Computed values

## MnLa₆Sb₂ (space group P6̄2m)
r2SCAN+rVV10 results
number of electrons in occupied 5s states per Sb atom: 1.5
occupied Sb 5s band centre relative to EF: -9.32 eV
number of electrons in occupied 5p states per Sb atom: 3.7
occupied Sb 5p band centre relative to EF: -2.64 eV

## LiCoPaO4 (space group Imma)
r2SCAN+U results
Curie-Weiss temperature θCW: -15 K